First-principles data

Compound & Space group & System & Functional & Electronic dielectric constant supplied to AMSET \\
\hline
Ge2TeS2 & Cc & - & perturbation theory (r2SCAN) & 6.4 \\
K2PtO2 & Immm & - & perturbation theory (r2SCAN) & 4.0 \\
LiCl & P6_3mc & - & perturbation theory (r2SCAN) & 2.4 \\
Tl3VSe4 & I-43m & - & perturbation theory (r2SCAN) & 8.6 \\
Ag2CdSnS4 & Pmn2_1 & - & perturbation theory (r2SCAN) & 6.6 \\
MgSb2O4 & P42/mbc & - & perturbation theory (r2SCAN) & 4.2 \\
CaB2C6 & Fmm2 & - & perturbation theory (r2SCAN) & 10.2 \\
Mg14CdZnO16 & P4/mmm & - & perturbation theory (r2SCAN) & 3.2 \\
Ba2InO3I & P4/nmm & temperature: 600, bands: hse06, carriers: holes, doping: 19 & perturbation theory (r2SCAN) & 4.1 \\
Li4Ca3P4 & Immm & - & perturbation theory (r2SCAN) & 8.1 \\
alpha-KNO3 & Pnma & - & perturbation theory (r2SCAN) & 2.1 \\
Be2PN3 & Cmc21 & - & perturbation theory (r2SCAN) & 4.3 \\
ordered Hg0.25Cd0.75S & P-43m & - & perturbation theory (r2SCAN) & 6.3 \\
ZnInAsTe & R3m & - & perturbation theory (r2SCAN) & 10.4 \\
Ga2TeSe2 & I41md & - & perturbation theory (r2SCAN) & 6.4 \\
Cu2Al2Te3S & C2 & - & perturbation theory (r2SCAN) & 8.1 \\